DFT results

Q: What does hybrid DFT (HSE06) give for monoclinic Sc6MgK8GeS16 [P2/m]?
A: The calculated band gap is 1.83 eV.

Task: estimate the DFT (r2SCAN) result for monoclinic Pd5Ni2Te [C2/m].
Answer: volume 15.1 Å³/atom